| Crystal | Symmetry | Functional | Result |
|---|---|---|---|
| VNi8 | I4/mmm, no. 139 | PBEsol | incompressibility 237 GPa |
| Zn2SiS4 | I-42m, no. 121 | HSE06 | formation enthalpy -0.86 eV/atom |